We ran r2SCAN meta-GGA on Rb₂EuC₂O₆ (space group R3̄m) and found that its local magnetic moment on Eu is 6.74 Bohr magnetons.
We ran r2SCAN meta-GGA on Ba₂GdC₂O₆F₃ (space group Pbcn) and found that its local magnetic moment on Gd is 6.88 Bohr magnetons.
We ran r²SCAN+rVV10 on potassium neptunium sulfide (KNpS₂) (space group R3̄m) and found that its local magnetic moment on Np is 3.67 Bohr magnetons and its local magnetic moment on S is -0.03 Bohr magnetons.
We ran r²SCAN+rVV10 on SrAg2NpBr8 (space group P-1) and found that its local magnetic moment on Np is 2.98 Bohr magnetons.